Sn7Ge2Si5 (space group R3m), As substituting for Ge (next to 1 Si and 3 Sn), 1 in 6 by GAM (remark: doubtful: it includes the strain energy of another functional's geometry) -> substitution energy 0.38 eV
AuInSb (space group P3m1) by HSE -> theoretical band gap 0.00 eV
Ba₂Cu₂O₃ (space group C2/m), (100) facet, 12.9 Å film by HSE -> theoretical smallest direct gap 3.469 eV
Pt2SSe3, Al substituting for Pt (next to 6 Se) in a sheet, 1 in 12 by HSE -> theoretical widest gap near the Fermi level 1.649 eV, theoretical gap between filled and empty levels 0.000 eV
Mo₂Pd₃ (space group I4/mmm), (101) facet, 8.1 Å film by vdW-DF3-opt2 (remark: doubtful: it includes the strain energy of another functional's geometry) -> surface energy 2.66 J/m2
La₂Pt₃PdSn₂ (space group P3m1), neutral lanthanum monovacancy (8-fold site), 32-atom cell, from the pure elements by HSE (remark: doubtful: it includes the strain energy of another functional's geometry) -> defect formation energy 4.27 eV
Ni₈SiGe₇ (space group R3) by r²SCAN -> energy of formation -0.13 eV/atom
B2 RuAl (space group Pm-3m), substitutional lead on the ruthenium site, 1 in 16 by PET-OMat-S (machine-learned potential) -> substitution energy 2.45 eV
Co₃Ni (space group R-3m) by HSE (remark: doubtful: it includes the strain energy of another functional's geometry) -> energy of formation -0.07 eV/atom
Sr₃Ta₂TiO₉ (space group P-3m1) by r²SCAN -> density of states within about 0.4 eV of the Fermi level 0.226 states/eV per atom
Ge11SiC4 (space group Pm), N substituting for C (site 1 of 4), 1 in 8 by HSE -> theoretical gap between filled and empty levels 0.000 eV
Nb₃CN₂ (space group P-62m), (10-10) facet, 8.9 Å film by N12 -> density of states within about 0.2 eV of the Fermi level 0.560 states/eV per atom
Tb₂Mo₃Si₄ (space group P2₁/c), (010) facet, 10.2 Å film by GGA-PBEsol -> density of states within about 0.2 eV of the Fermi level 2.016 states/eV per atom, spin polarisation near the Fermi level -71.55 %, largest spin moment on one atom 5.985 μB
ZrNbGe₂Sb₂ (space group P4mm), neutral zirconium on the germanium site, 24-atom cell, from the pure elements by OFR2 (remark: doubtful: it includes the strain energy of another functional's geometry) -> defect formation energy 1.69 eV
LaCo₄B (space group P6/mmm), substitutional zirconium on the lanthanum site (18-fold site), 1 in 6 by GGA-PBEsol -> substitution energy -0.98 eV
BaFeN3 (space group P-1), neutral N vacancy (site 1 of 3), 30-atom cell by GGA-PBEsol (remark: doubtful: the average over energy may be far from the value at the Fermi level itself, and can even change the other way) -> density of states within about 0.4 eV of the Fermi level 0.317 states/eV per atom, spin polarisation near the Fermi level -16.05 %